Computed values

At the r2SCAN level, GdScP2 in R-3m, No. 166 shows a mean atomic volume of 21.2 A^3/atom.